Simulation summary

At the ωB97M-V/SMD//B3LYP-D4 with no outer waters level, the aqueous [In(C10H13N2O8)(H2O)] complex (capped trigonal prismatic, singlet, ligand bound by 2 amine N and 4 carboxyl O, protonated at carboxyl O; ligand, in any protonation state: ethylenediaminetetraacetate) shows a HOMO energy of -9.872 eV, a lowest unoccupied MO energy (orbital may be spatially diffuse) of 0.458 eV, a continuum-model energy of solvation of -276.1 kJ mol⁻¹ and an electric dipole moment of 17.84 D.
At the ωB97M-V/SMD//B3LYP-D4 with no outer waters level, FeCl3(OH)(H2O)⁻ (aq) (trigonal bipyramidal, sextet) shows a HOMO energy of -9.872 eV, a lowest unoccupied MO energy (orbital may be spatially diffuse) of -0.932 eV, a continuum-model energy of solvation of -230.9 kJ mol⁻¹ and a magnitude of the dipole moment with the center of mass as origin of 4.78 D.
At the ωB97M-V/SMD//B3LYP-D4 with no outer waters level, aqueous [Fe(C6H6NO6)(H2O)2] (distorted octahedral, sextet, ligand bound by 1 amine N and 3 carboxyl O; ligand, in any protonation state: nitrilotriacetate) shows a HOMO energy of -9.860 eV, a lowest unoccupied MO energy (orbital may be spatially diffuse) of -1.233 eV, a continuum-model energy of solvation of -238.7 kJ mol⁻¹ and an electric dipole moment of 13.49 D.
At the ωB97M-V/SMD//B3LYP-D4 with no outer waters level, aqueous [RuI2(H2O)4]⁺ (octahedral, doublet) shows a HOMO energy of -8.864 eV, a lowest unoccupied MO energy (orbital may be spatially diffuse) of -1.513 eV, a continuum-model energy of solvation of -351.8 kJ mol⁻¹ and a magnitude of the dipole moment with the center of mass as origin of 2.85 D.
According to ωB97M-V/SMD//B3LYP-D4 with no outer waters, aqueous [Fe(C3H4N2)3(H2O)3]³⁺ (octahedral, sextet, ligand bound by 3 ring N, protonated at ring N ×3; ligand, in any protonation state: imidazole) has a HOMO energy of -9.600 eV, a lowest unoccupied MO energy (orbital may be spatially diffuse) of -2.065 eV, a continuum-model energy of solvation of -1495.0 kJ mol⁻¹ and a magnitude of the dipole moment with the center of mass as origin of 11.46 D.
According to ωB97M-V/SMD//B3LYP-D4 with no outer waters, aqueous [Ce(C2H3O2)(OH)(H2O)6]²⁺ (tricapped trigonal prismatic, singlet, ligand bound by 2 carboxyl O; ligand, in any protonation state: acetate) has a HOMO energy of -11.093 eV, a lowest unoccupied MO energy (orbital may be spatially diffuse) of -2.026 eV, a continuum-model energy of solvation of -887.3 kJ mol⁻¹ and a magnitude of the dipole moment with the center of mass as origin of 9.72 D.
At the ωB97M-V/SMD//B3LYP-D4 with no outer waters level, aqueous [Sn(C6H5O2)(H2O)2]⁺ (distorted seesaw, singlet, ligand bound by 1 phenolic O and 1 phenolic OH, protonated at coordinated phenolic O; ligand, in any protonation state: catecholate) shows a HOMO energy of -8.183 eV, a lowest unoccupied MO energy (orbital may be spatially diffuse) of 0.478 eV, a continuum-model energy of solvation of -314.0 kJ mol⁻¹ and a magnitude of the dipole moment with the center of mass as origin of 12.58 D.
According to ωB97M-V/SMD//B3LYP-D4 with no outer waters, aqueous [La(C2O4)2(H2O)4]⁻ (dodecahedral, singlet, ligand bound by 4 carboxyl O; ligand, in any protonation state: oxalate) has a HOMO energy of -9.499 eV, a lowest unoccupied MO energy (orbital may be spatially diffuse) of 0.472 eV, a continuum-model energy of solvation of -654.1 kJ mol⁻¹ and a magnitude of the dipole moment with the center of mass as origin of 37.61 D.
According to ωB97M-V/SMD//B3LYP-D4 with no outer waters, the aqueous [Pd(C2H3O2)2(H2O)2] complex (square planar, singlet, ligand bound by 2 carboxyl O; ligand, in any protonation state: acetate) has a HOMO energy of -10.135 eV, a lowest unoccupied MO energy (orbital may be spatially diffuse) of -0.219 eV, a continuum-model energy of solvation of -60.0 kJ mol⁻¹ and an electric dipole moment of 0.27 D.
At the ωB97M-V/SMD//B3LYP-D4 with no outer waters level, the aqueous [Ca(C2H4NO2)(OH)(H2O)5] complex (capped trigonal prismatic, singlet, ligand bound by 1 carboxyl O; ligand, in any protonation state: glycinate) shows a HOMO energy of -9.762 eV, a lowest unoccupied MO energy (orbital may be spatially diffuse) of 0.563 eV, a continuum-model energy of solvation of -180.3 kJ mol⁻¹ and an electric dipole moment of 7.84 D.
At the ωB97M-V/SMD//B3LYP-D4 with no outer waters level, the aqueous [WO2(C2H2O3)(OH)2]²⁻ ion (distorted octahedral, singlet, ligand bound by 1 alcohol O and 1 carboxyl O; ligand, in any protonation state: glycolate) shows a HOMO energy of -9.445 eV, a lowest unoccupied MO energy (orbital may be spatially diffuse) of 1.030 eV, a continuum-model energy of solvation of -844.8 kJ mol⁻¹ and a magnitude of the dipole moment with the center of mass as origin of 7.37 D.
At the ωB97M-V/SMD//B3LYP-D4 with no outer waters level, aqueous [Fe(C6H9N3O2)(OH)(H2O)3]²⁺ (octahedral, sextet, ligand bound by 1 carboxyl O and 1 ring N, protonated at amine N and ring N; ligand, in any protonation state: L-histidinate) shows a HOMO energy of -9.387 eV, a lowest unoccupied MO energy (orbital may be spatially diffuse) of -1.284 eV, a continuum-model energy of solvation of -808.0 kJ mol⁻¹ and a magnitude of the dipole moment with the center of mass as origin of 9.31 D.
At the ωB97M-V/SMD//B3LYP-D4 with no outer waters level, aqueous [VO(C2H4NO2)(H2O)3]⁺ (distorted octahedral, doublet, ligand bound by 1 amine N and 1 carboxyl O; ligand, in any protonation state: glycinate) shows a HOMO energy of -10.163 eV, a lowest unoccupied MO energy (orbital may be spatially diffuse) of 0.250 eV, a continuum-model energy of solvation of -413.6 kJ mol⁻¹ and a magnitude of the dipole moment with the center of mass as origin of 17.61 D.
According to ωB97M-V/SMD//B3LYP-D4 with no outer waters, the aqueous [Hg(C5H7O2)(OH)] complex (linear, singlet, ligand bound by 1 C; ligand, in any protonation state: acetylacetonate) has a HOMO energy of -9.507 eV, a lowest unoccupied MO energy (orbital may be spatially diffuse) of 0.209 eV, a continuum-model energy of solvation of -107.6 kJ mol⁻¹ and an electric dipole moment of 7.24 D.